CuAcOTe [P4/nmm], +2% biaxial strain in the (001) plane, other dimensions held
functional: DFT (r2SCAN)
computed bandgap: 1.48 eV

SO3 [P21/c]
functional: HSE06+D3(BJ)
remark: without LO-TO splitting
highest phonon wavenumber at q = 0 (without LO–TO splitting): 1563 cm-1

MgBeSi2As4 [I-42m], on the lattice of BeMgGe2As4
functional: BEEF-vdW
computed smallest direct gap: 0.179 eV

AlInAu2Pt2Ti2 [P-4m2], on the lattice of Ti2Pt2Cu2InAl
functional: DFT (r2SCAN)
average nearest-neighbor distance: 2.648 Å
mean bond length between the Au site and its 13 nearest neighbours: 2.831 Å

GaKTe2 [I4/mcm]
functional: DFT (PBEsol)
cell volume per atom: 30.9 Å3/atom

Ag2ZnBr4 [I-4]
functional: hybrid DFT (HSE06)
c13: 8.44 GPa
c33: 13.41 GPa
c44: 6.41 GPa
Hill-averaged Poisson ratio: 0.301
longitudinal wave speed cL in a polycrystal: 2.038 km s⁻¹
transverse wave speed cT in a polycrystalline solid: 1.088 km s⁻¹

RbK3I4Br2Cl2 [P1]
functional: MGGAC
remark: doubtful
directionally averaged hole effective mass (harmonic mean): 2.187 m_e

BiK3Se4 [C2/m], on the lattice of Ag3BiSe4
functional: DFT (PBEsol)
frequency of the lowest Γ-point optical mode (negative values denote imaginary frequencies): -77.31 cm-1

Co4Fe3Ge [P4/mmm], at 8 GPa
functional: LDA (VWN)
net magnetization: 1.74 μB/atom

CuPdBa2 [R3m]
functional: DFT (PBEsol)
computed bandgap: 0.00 eV

KLa2NbO6 [C2/m]
functional: DFT (PBEsol)
frequency of the lowest Γ-point optical mode (negative values denote imaginary frequencies): 93.51 cm-1

AlGaBa2 [R3m]
functional: hybrid DFT (HSE06)
computed bandgap: 0.00 eV

AgCuB2Se4 [P-1]
functional: optB88-vdW
remark: doubtful: it includes the strain energy of another functional's geometry
formation energy: -0.07 eV per atom

GaInAgMg [Cm]
functional: DFT (PBEsol)
cell volume per atom: 20.6 Å3/atom

Na2CdZn3AlGaS8 [P1]
functional: DFT (PBEsol)
total (electronic + ionic) dielectric constant: 8.3

potassium hexafluorotantalate [Fm-3m]
functional: DFT (r2SCAN)
total (electronic + ionic) dielectric constant: 3.4

AlGaZnSe3Te [P1]
functional: DFT (r2SCAN)
effective mass of electrons: 0.19 m_e

antiperovskite InLa3O [Pm-3m]
functional: DFT-LDA
formation energy: -1.56 eV per atom

AuCuPd2Sc2 [Amm2]
functional: DFT (r2SCAN)
cell volume per atom: 16.8 Å3/atom

Pd2AuSbSn [P3m1]
functional: MACE-MPA-0 (machine-learned potential)
c44: 3.05 GPa
Hill-averaged Poisson ratio: 0.460

MgCdS2 [R3m]
functional: DFT (PBEsol)
frequency of the lowest Γ-point optical mode (negative values denote imaginary frequencies): 58.01 cm-1
κl,avg (300 K): 11.86 W/(m·K)
in-plane (⊥ c) lattice thermal conductivity at room temperature: 13.43 W/(m·K)
average lattice thermal conductivity of the isotopically pure crystal at room temperature: 12.28 W/(m·K)

K2HOCl [P21/m], +1% uniaxial strain along [001]
functional: PBEsol+D3
cell volume per atom: 20.0 Å3/atom

ZnY2Si2 [Immm]
functional: HSE12s
remark: without LO-TO splitting
highest phonon wavenumber at q = 0 (without LO–TO splitting): 378 cm-1

Ga2CaS2Te2 [C2]
functional: hybrid DFT (HSE06)
computed smallest direct gap: 3.338 eV
directionally averaged hole effective mass (harmonic mean): 0.494 m_e
arithmetic mean of the Voigt and Reuss shear moduli: 15.43 GPa
polycrystalline Young's modulus (Hill): 39.61 GPa
Hill-averaged Poisson ratio: 0.283
longitudinal wave speed cL in a polycrystal: 3.556 km s⁻¹